{"formula": "GeC3", "sg": "Imm2", "xc": "GFN1-xTB (tight binding)", "mixing energy relative to Ge and C in the P63/mmc structure [meV per atom]": 1005}